DFT results

Task: estimate the r2SCAN+rVV10 result for C7H6AgF3N2O2 (space group P-1).
Answer: N 2p orbital occupancy per atom 3.9, band center ε_2p − E_VBM of occupied N states -5.55 eV, H 1s orbital occupancy per atom 0.6, band center ε_1s − E_VBM of occupied H states -6.86 eV, F 2p orbital occupancy per atom 5.1 and band center ε_2p − E_VBM of occupied F states -6.86 eV